r2SCAN run on diamond-cubic Ge (Fd-3m) finished: bulk modulus B_0 = 73 GPa [observed: bulk modulus = 75.8 GPa]
PET-OMat-S (machine-learned potential) run on Pd1 S2 Te2 V1 (P2/m, No. 10) finished: bulk modulus B_0 = 33 GPa
TPSS run on Ag1 Au1 In1 (R3m, No. 160) (remark: doubtful) finished: avg. Fermi velocity v_F = 9.661 10⁵ m/s
HSE06 run on Ge2 Sb2 Se2 Te3 (Cm, No. 8), uniaxial strain ∥ [100]: +1.5% finished: theoretical smallest valence-to-conduction band gap at the same k-point = 0.264 eV
HSE06@PBE run on Ge1 O8 Si1 Zr2 (I-4, No. 82), ε_biax = +3% in the (110) plane finished: theoretical band-gap energy = 5.72 eV
PET-OMat-S (machine-learned potential) run on Co3 Ge1 Pt1 Si3 (Pm, No. 6) finished: Voigt–Reuss–Hill shear modulus = 77.71 GPa, isotropic Young's modulus in the Voigt–Reuss–Hill (VRH) scheme = 203.0 GPa
PBE run on Ni1 Si4 Zr2 (Cmcm, No. 63) finished: highest spin moment of any atom = 0.000 Bohr magnetons
PET-OMat-S (machine-learned potential) run on Al1 C6 Ta8 Ti1 (P-6m2, No. 187), uniaxial strain ∥ [11-20]: -3% finished: V/N = 12.9 Å³/atom
r2SCAN run on Pt1 Rh1 (R-3m, No. 166), ε_biax = +1.6% in the (0001) plane finished: electronic density of states near the Fermi level (within about 0.2 eV) = 1.628 states/eV per atom, avg. Fermi velocity v_F = 4.384 10⁵ m/s, average in-plane normal stress (+ tensile, − compressive) = 6.771 GPa
MACE-MPA-0 (machine-learned potential) run on Co2 Ni1 Ru1 (P4/mmm, No. 123) (remark: without LO-TO splitting) finished: highest Γ-point phonon frequency = 211 cm⁻¹
PBE run on Ba2 O6 Ti1 Zr1 (P4/mmm, No. 123), ε_biax = -1% in the (110) plane (remark: doubtful) finished: reciprocal of the direction-averaged inverse hole effective mass = 1.347 m0
r²SCAN+rVV10 run on Ga3 In1 Se4 (P3m1, No. 156), ε_biax = -1% in the (0001) plane finished: reciprocal of the direction-averaged inverse hole effective mass = 0.312 m0, energy relative to the unstrained structure = 1.825 meV/atom, average in-plane normal stress (+ tensile, − compressive) = -1.169 GPa